ordered Sc0.75In0.25N (Cmmm, No. 65) by WC => theoretical band gap 0.74 eV
Al3NP2 (P3m1), +3% biaxial strain in the (0001) plane by GW (G₀W₀@LDA) => theoretical band gap 0.85 eV
InGa2PBi2 (I-4m2), on the lattice of InGa2PSb2 by GGA-PBEsol => theoretical band gap 0.00 eV
HfAuGe (I4/mmm, No. 139) by GGA-PBEsol => theoretical band gap 0.00 eV
δ-AuSn by SCAN => theoretical band gap 0.00 eV [observed: band gap 0 eV (B8_1, a metal, no gap)]
AlNbO4 (P-4m2, No. 115), at the lattice parameters of GaNbO4 by optB88-vdW => theoretical band gap 1.98 eV
PbP (C2/m, No. 12) by HSE06 => theoretical band gap 0.00 eV
ScTaFe4 (P-6m2, No. 187), FM by r²SCAN => theoretical band gap 0.00 eV
MnZrO3 (R-3, No. 148), uniaxial strain ∥ [1-100]: +1.6% by GGA-PBEsol => theoretical band gap 1.85 eV
ordered Sn0.5Ge0.5 (P6_3mc, No. 186) by r2SCAN+SOC => theoretical band gap 0.00 eV
GeBi2Sb2S7 (P3m1) by MS2 => theoretical band gap 0.61 eV
Co2NiSi6 (I4/mmm) by optB88-vdW => theoretical band gap 0.00 eV
LuNbO4 (P-4m2), on the lattice of ScNbO4 by HSE06 => theoretical band gap 3.00 eV
SnPb4SSe4 (I4mm, No. 107), uniaxial strain ∥ [100]: -1% by GGA-PBE => theoretical band gap 0.00 eV
wurtzite SiGe (P63mc) by HSE06 => theoretical band gap 1.00 eV [observed: Si0.5Ge0.5 (alloy, amorphous): optical gap 1.45 eV (film, hydrogenated a-Si,Ge:H, about 50 at.% Ge, glow discharge, Tauc plot)]
tetragonal rutile SnO2 by HSE06 => theoretical band gap 2.27 eV [observed: band gap 3.7 eV (rutile, 0 K)]